DFT results

1. Tl2Cd3Te4 in Ibam: r²SCAN+rVV10 mass per unit volume 6.93 g/cm3, E<sub>hull</sub> (compound itself excluded from the hull) 60 meV per atom, E<sub>coh</sub> 2.48 eV atom⁻¹
2. Ca<sub>3</sub>TbAlTi<sub>3</sub>O<sub>12</sub> in Ia-3: B3LYP mass per unit volume 4.10 g/cm3, E<sub>hull</sub> (compound itself excluded from the hull) 45 meV per atom
3. Pt<sub>4</sub>Si in I4/mmm: r2SCAN mass per unit volume 17.44 g/cm3, E<sub>hull</sub> (compound itself excluded from the hull) 6 meV per atom, E<sub>coh</sub> 5.96 eV atom⁻¹, Fermi-level density of states 0.42 per eV per atom
4. Mn<sub>2</sub>CoGa in Imm2: r2SCAN mass per unit volume 7.53 g/cm3, E<sub>hull</sub> (compound itself excluded from the hull) 41 meV per atom, Fermi-level density of states 0.29 per eV per atom
5. rock-salt HfN in Fm-3m: r2SCAN mass per unit volume 13.80 g/cm3, E<sub>coh</sub> 7.45 eV atom⁻¹, Fermi-level density of states 0.298 per eV per atom [experiment: density 13.84 g/cm³ (cubic, theoretical), cohesive energy 371 kcal/mol]
6. Gd<sub>3</sub>Nb<sub>4</sub>O<sub>3</sub> in Cm: r2SCAN mass per unit volume 8.21 g/cm3, E<sub>hull</sub> (compound itself excluded from the hull) 80 meV per atom, Fermi-level density of states 0.60 per eV per atom
7. ScGeNbO<sub>6</sub> in C2/c: r2SCAN mass per unit volume 4.86 g/cm3, E<sub>hull</sub> (compound itself excluded from the hull) 336 meV per atom, E<sub>coh</sub> 6.00 eV atom⁻¹
8. Cu<sub>3</sub>InO<sub>3</sub> in I4<sub>1</sub>32: r2SCAN mass per unit volume 5.49 g/cm3, E<sub>hull</sub> (compound itself excluded from the hull) 211 meV per atom, E<sub>coh</sub> 4.01 eV atom⁻¹
9. anti-NiAs-type RhB: PBEsol mass per unit volume 9.48 g/cm3, E<sub>hull</sub> (compound itself excluded from the hull) -76 meV per atom, Fermi-level density of states 0.14 per eV per atom
10. La<sub>2</sub>Cr<sub>2</sub>B<sub>3</sub> in Cmm2: r2SCAN mass per unit volume 5.30 g/cm3, E<sub>hull</sub> (compound itself excluded from the hull) 166 meV per atom, E<sub>coh</sub> 4.96 eV atom⁻¹, Fermi-level density of states 0.36 per eV per atom
11. BiCuNi<sub>2</sub>O<sub>6</sub> in R3: r²SCAN+U+rVV10 mass per unit volume 7.59 g/cm3, E<sub>hull</sub> (compound itself excluded from the hull) 27 meV per atom
12. AlTa<sub>3</sub>N<sub>6</sub> in R-3: r2SCAN mass per unit volume 9.87 g/cm3, E<sub>hull</sub> (compound itself excluded from the hull) 53 meV per atom, E<sub>coh</sub> 6.91 eV atom⁻¹
13. NiIr2O5 in Pnnm: r²SCAN+U mass per unit volume 10.35 g/cm3, E<sub>hull</sub> (compound itself excluded from the hull) 146 meV per atom, Fermi-level density of states 0.35 per eV per atom
14. La<sub>3</sub>Ru<sub>7</sub> in P321: r2SCAN mass per unit volume 9.26 g/cm3, E<sub>hull</sub> (compound itself excluded from the hull) 73 meV per atom, E<sub>coh</sub> 5.66 eV atom⁻¹, Fermi-level density of states 0.69 per eV per atom
15. Cs<sub>3</sub>Cu<sub>5</sub>Mg<sub>3</sub>F<sub>24</sub> in Cm: r²SCAN+U mass per unit volume 3.96 g/cm3, E<sub>hull</sub> (compound itself excluded from the hull) -4 meV per atom
16. WNiCu<sub>2</sub> in Pm: r2SCAN mass per unit volume 12.41 g/cm3, E<sub>hull</sub> (compound itself excluded from the hull) 56 meV per atom, E<sub>coh</sub> 5.07 eV atom⁻¹, Fermi-level density of states 0.47 per eV per atom